Calculated properties

atomic F adsorbed on Ru(0001), with a quarter layer of O in hcp hollows (2×2), coverage 0.99 per nm²
functional: r2SCAN+rVV10
shortest bond from adsorbate F to surface Ru: 1.92 Å